Calculated properties

PBEsol ΔSCF on r2SCAN geometries gives a vacancy on the P sublattice complexed with a Mg dopant on a Ga site in GaP (gallium(III) phosphide) (charge 0, atom: P with 3 Ga at 2.33 to 2.34 Å and 1 Mg at 2.49 Å, 2.5 Å from the defect) (remark: such values missed their lab check, which had only other elements; one k-point can split like atoms by about 0.3 eV) a core-level P 2p binding-energy shift (relative to the perfect crystal) of -0.53 eV.